Calculated properties

## W(110) with 3.5×10¹⁴ cm⁻² Cl adsorbed on the terrace, etch step *WCl3 + *Cl → WCl4(g) (the W is an adatom, and takes Cl from the terrace), in-plane supercell area: 1.13 nm2
rev-vdW-DF2//r2SCAN+rVV10 results
remark: not checked against measurements; a higher saddle may lie on the way; the open-shell product is less sure
Ea,overall (largest rise from any state to a later one, incl. desorption): 5.89 eV

## Mo(110) with 0.9×10¹⁴ cm⁻² I adsorbed on the terrace, etch step *MoI2 + *I → MoI3(g) (the Mo is an adatom, and takes I from the terrace), in-plane supercell area: 1.12 nm2
r2SCAN+rVV10 results
remark: not checked against measurements; the open-shell product is less sure
Ea,overall (largest rise from any state to a later one, incl. desorption): 7.63 eV

## Ge(111) with a single hydrogen atom chemisorbed on each first-layer germanium atom, etch step (*Ge)GeH3 + H(g) → *Ge• + GeH4(g) (H• breaking the last Ge-Ge back bond; once the site has reacted with 2 H2), lateral cell size: 1.25 nm²
HSE06-D3(BJ)//r2SCAN+rVV10 results
remark: this method missed its lab check on barriers; no saddle was found; semilocal DFT tends to lower or remove radicals' barriers
effective activation energy Ea,eff (largest rise from any state to any subsequent state, desorption included): 0.36 eV

## hydroxyl-terminated α-Al₂O₃(0001), 15.3 bridging OH per nm², reaction O-H* + CoCp2 → O-Co(C5H5)* + CpH (first ligand exchange), 1.37 nm² simulation cell
RPBE//r2SCAN+rVV10 results
remark: r2SCAN+rVV10 missed its lab check on barriers; a higher saddle may lie on the way; a lower path may exist; a spin crossing wasn't calculated; includes a rearrangement after desorption; its electronic state is in doubt; the path was followed in a higher electronic state
Ea,overall incl. desorption (largest energy increase from any state to a later one): 3.49 eV

## inward diffusion of O at the ferromagnetic Co(0001) surface, O areal density 2.1 nm⁻², initial state: most stable surface site, final state: most stable subsurface site no deeper than 2.15 Å
RPBE on rescaled rev-vdW-DF2 geometries results
effective barrier for the overall process, ZPE not included: 2.62 eV

## Si(100)-(2×1):F with one F on each dimer atom, etch step (*Si)2(*SiF)Si• + IF5(g) → (*Si)2(*SiF)SiF + IF4(g) (the dangling bond taking F from IF5), in-plane supercell area: 1.18 nm2
HSE06-D3(BJ)//r2SCAN+rVV10 with a CCSD(T) cluster correction results
remark: this method missed its lab check on barriers; semilocal DFT tends to lower or remove radicals' barriers
Ea,overall (largest rise from any state to a later one, incl. desorption): 0.45 eV

## α-cristobalite SiO₂(101) with 4.9 Q3 silanols per nm², etch step (*O)3Si(CH3) + F(g) → (*O)3Si(CH2•) + HF(g) (F• taking H), in-plane supercell area: 1.63 nm2
ωB97M-V//r2SCAN+rVV10 results
remark: r2SCAN+rVV10 missed its lab check on barriers; no saddle was found; semilocal DFT tends to lower or remove radicals' barriers
Ea,overall (largest rise from any state to a later one, incl. desorption): 0.54 eV

## diffusion of subsurface S toward the Al/Sc-terminated Al₃Sc(111) surface, 1.1 S atoms/nm², from the lowest-energy site at a depth of 2.15–4.3 Å to the lowest-energy site within 2.15 Å below the surface
rev-vdW-DF2 results
remark: not checked against measurements; metastable, as a structure with a displaced host atom lies over 1 eV lower; the saddle leads to a state with a displaced host atom
effective barrier for the overall process, ZPE not included: 0.24 eV
ZPE-corrected barrier minus uncorrected barrier: -0.01 eV
pre-exponential factor k0 of the rate coefficient at 300 °C: 4.3e+12 s⁻¹

## otherwise H-passivated 4H-SiC(0001) surface with bilayer-high steps, reaction Cl* + H* → HCl(g) (recombinative desorption) at an atom of a step's edge and a top atom bonded to it (C-Cl and Si-H), 2.62 nm² simulation cell
HSE06-D3(BJ)//r2SCAN+rVV10 with a ωB97M-V cluster correction results
remark: r2SCAN+rVV10 missed its lab check on barriers; a higher saddle may lie on the way; a lower path may exist; other bonds change too; the saddle covers only part of the step; the surface rearranged as it relaxed
Ea,overall incl. desorption (largest energy increase from any state to a later one): 4.13 eV

## hydroxylated m-HfO₂(1̄11) with 2.3 terminal OH and 2.3 μ-OH per nm², etch step *Hf + *OH + HCl(g) + H2O(g) → *Hf-Cl + H2O(g) + H2O(g) (HCl turning OH into H2O, with H2O as the proton's relay), in-plane supercell area: 1.31 nm2
ωB97M-V//r2SCAN+rVV10 results
remark: not checked against measurements; a better way to the gas may need less; no saddle was found; the barrier from the intact adsorbed state is unknown
Ea,overall (largest rise from any state to a later one, incl. desorption): 2.59 eV

## inward hopping of H atoms at the stepped (211) facet of Ir, 9.6 H/nm² (7/cell), weakest-bound adatom, surface → subsurface (≤ 2.15 Å deep), most stable site of each, rest on the surface
BEEF-vdW on rescaled rev-vdW-DF2 geometries results
remark: not checked against measurements
effective barrier for the overall process, ZPE not included: 1.30 eV

## diffusion of subsurface H toward the Al-terminated RuAl(100) surface, least tightly bound of 7 adsorbed H per cell (9.8 per nm²), returning to its most stable surface site from its most stable site up to 2.15 Å below, with the others kept on the surface
rev-vdW-DF2 results
remark: not checked against measurements
effective barrier for the overall process, ZPE not included: 0.20 eV
ZPE-corrected barrier minus uncorrected barrier: -0.03 eV
pre-exponential factor k0 of the rate coefficient at 300 °C: 1.1e+13 s⁻¹

## Ru(0001) with 4.0×10¹⁴ cm⁻² F adsorbed on the terrace, etch step *RuF + *F → RuF2(g) (the Ru is an adatom, and takes F from the terrace), in-plane supercell area: 1.01 nm2
rev-vdW-DF2//r2SCAN+rVV10 results
remark: not checked against measurements; the open-shell product is less sure
Ea,overall (largest rise from any state to a later one, incl. desorption): 4.37 eV

## β-Si₃N₄(0001) surface with 6.0 NH₂/nm² and 6.0 NH/nm², reaction N-SiH2(NEt2)* + H → N-SiH2* + HNEt2 (ligand's removal by a hydrogen atom; following N-H* + SiH2(NEt2)2 → N-SiH2(NEt2)* + HNEt2; the grafted Si is bonded to one NH of the surface), 1.50 nm² simulation cell
HSE06-D3(BJ)//r2SCAN+rVV10 results
remark: not checked against measurements; includes a rearrangement after desorption; the saddle covers only part of the step
Ea,overall incl. desorption (largest energy increase from any state to a later one): 0.47 eV

## ScF₃(100) (5-fold-coordinated site), ligand transfer F* + Si(CH3)4 → CH3* + SiF(CH3)3, which hands CH3 to a top Sc atom (originally bonded to 5 F), in-plane supercell area: 1.62 nm2
RPBE//r2SCAN+rVV10 results
remark: r2SCAN+rVV10 missed its lab check on barriers; the product has a lower form
Ea,overall (largest rise from any state to a later one, incl. desorption): 2.38 eV

## C penetration into Rh(111), C areal density 1.8 nm⁻², from the energetically preferred site in the top 2.15 Å to that 2.15–4.3 Å below the surface
r2SCAN+rVV10 on rescaled rev-vdW-DF2 geometries results
remark: the slab may have a lower magnetic state
effective barrier for the overall process, ZPE not included: 2.67 eV